Calculated properties

Task: estimate the MACE-MPA-0+D3(BJ) (machine-learned potential) result for substitutional P on the Se site (P_Se) in W2S3Se (P3m1) (1 in 4).
Answer: substitutional energy 0.8 eV

Task: estimate the DFT-LDA result for substitutional Bi on the Ge site (Bi_Ge) in Mg8SiGe3 (Pm-3m) (1 in 6) (remark: doubtful: it includes the strain energy of another functional's geometry).
Answer: substitutional energy 0.7 eV

Task: estimate the SevenNet-l3i5 (machine-learned potential) result for substitutional Lu on the Ti site (Lu_Ti) in rock-salt titanium carbide (Fm-3m) (1 in 16).
Answer: substitutional energy 2.1 eV

Task: estimate the HSE result for substitutional Ge on the Ga site (Ge_Ga) (site 3 of 3) in Ga5Rh6Sc (C2/m) (1 in 15).
Answer: substitutional energy 1.0 eV

Task: estimate the HSE result for substitutional In on the Pt site (In_Pt) in L1₁-ordered CuPt (1 in 16).
Answer: substitutional energy -0.2 eV

Q: What does MS-B86bl give for substitutional As on the Te site (As_Te) (site 1 of 2) in Pt4S3Se3Te2 (P1) (1 in 4) (remark: doubtful: it includes the strain energy of another functional's geometry)?
A: The substitutional energy is 0.4 eV.

Q: What does HSE give for substitutional Mo on the Nb site (Mo_Nb) in NbTiCN (I41md) (1 in 8)?
A: The substitutional energy is 1.8 eV.

Q: What does r²SCAN give for substitutional As on the Se site (As_Se) (site 2 of 2) in In2ZnS2Se2 (P1) (1 in 10)?
A: The substitutional energy is 1.8 eV.

Q: What does r²SCAN give for substitutional W on the Ta site (W_Ta) in tantalum dioxyfluoride (Ima2) (1 in 8) (remark: doubtful: it includes the strain energy of another functional's geometry)?
A: The substitutional energy is 3.6 eV.

Q: What does r²SCAN give for substitutional Li on the Au site (Li_Au) in ZnAg7Au3 (P3) (1 in 9)?
A: The substitutional energy is -0.5 eV.

Task: estimate the HSE result for substitutional Au on the Ru site (Au_Ru) in pyrite-type ruthenium dioxide (1 in 16).
Answer: substitutional energy 4.3 eV

Task: estimate the r2SCAN+D3(BJ) result for H substituting for O (site 1 of 3) in thortveitite-type Ca2As2O7 (C2/m) (1 in 21) (remark: doubtful: the cell's symmetry or starting geometry may have kept it from a lower structure).
Answer: substitutional energy 3.5 eV

Q: What does AM05 give for substitutional Ta on the Mo site (Ta_Mo) in beta-molybdenum digermanide (I4/mmm) (1 in 9) (remark: doubtful: it includes the strain energy of another functional's geometry)?
A: The substitutional energy is 0.0 eV.

Q: What does r2SCAN+rVV10 give for substitutional Pd on the Ru site (Pd_Ru) in RuV2 (I4/mmm) (1 in 9)?
A: The substitutional energy is 1.3 eV.

Task: estimate the GGA-PBEsol result for Si substituting for Ge in Sc4Ge2O (I4/mmm) (1 in 10).
Answer: substitutional energy 0.2 eV

Q: What does HSE give for substitutional Sn on the In site (Sn_In) in GaInSc3N5 (R3m) (1 in 4) (remark: doubtful: it includes the strain energy of another functional's geometry)?
A: The substitutional energy is 0.6 eV.